Computed values

* Cs₂O (R3̄m), (112̄0) surface, 8.5 Å film: DFT-r2SCAN (remark: doubtful: it includes the strain energy of another functional's geometry) surface energy 0.2 J/m²
* KS₂Y (R3̄m), (112̄0) surface, 4.1 Å film: DFT-r2SCAN ionization potential 5.6 eV
* C₃Hf₂W₂ (R3̄m), phosphorus incorporated on the carbon sublattice (P_C) (next to 3 Hf and 3 W), 1 in 12: MACE-MPA-0 (machine-learned potential) substitution energy 1.0 eV
* AsGaInN (P3m1): DFT (LDA) lattice constant a 3.538 Å, lattice constant c 6.623 Å, density 6.325 g/cm³, mean distance to the nearest neighbour 2.209 Å, shortest distance between two atoms 2.093 Å
* monoclinic HNaO, (010) surface, 15.2 Å film: HSE06@PBE calculated band gap 4.1 eV
* BiKO₃ (R3̄c): DFT-PBEsol energy of formation -1.2 eV per atom
* CdCoO₂ (R3̄m): DFT-PBEsol density of states within about 0.2 eV of the Fermi level 0.953 states/eV per atom, mean Fermi velocity 0.984 10⁵ m/s, spin polarisation near the Fermi level -98.12 %, shear modulus (Hill average) 35.76 GPa, Young's modulus (Hill average) 100.4 GPa, elastic constant C11 200.0 GPa
* B1 OZn, neutral zinc vacancy (V_Zn), 32-atom cell: DFT-PBEsol mean outward shift of the defect site's first shell of neighbours 0.143 Å, largest shift of a host atom 0.143 Å
* HfTaSi2 (R-3m), (11-20) surface, 7.3 Å film: PET-OMat-S (machine-learned potential) surface energy 1.7 J/m²
* AgAuCd₄Li₂ (R3m), neutral lithium antisite on the silver site (Li_Ag), 32-atom cell: DFT-PBE density of states within about 0.4 eV of the Fermi level 0.316 states/eV per atom
* As₂Ga₃Sb (I4̄m2), (100) surface, 10.3 Å film: PBE+D3(BJ) calculated smallest direct gap 0.581 eV
* HfS₄Se₄Sn₃ (Pm): PBE+D3(BJ) volume 24 Å³ per atom
* CMoNTa (P3m1), titanium incorporated on the tantalum sublattice (Ti_Ta) (next to 6 C), 1 in 8: DFT-r2SCAN (remark: doubtful: the cell isn't fully relaxed) density of states within about 0.4 eV of the Fermi level 0.335 states/eV per atom
* SrTiO3 (Amm2), neutral Ti vacancy, 30-atom cell: PBEsol+U net spin moment of the cell 4 μB, largest spin moment on one atom 0.414 μB
* AlCMnV (P6̄m2), tin incorporated on the aluminum sublattice (Sn_Al) (next to 6 Al and 6 Mn), 25% Sn: DFT-PBEsol density of states within about 0.4 eV of the Fermi level 0.784 states/eV per atom, spin polarisation near the Fermi level 4.42 %, net spin moment of the cell 5.591 μB, largest spin moment on one atom 1.364 μB
* MoN₂V (P3m1): DFT-PBE (remark: doubtful: it includes the strain energy of another functional's geometry) energy of formation -0.7 eV per atom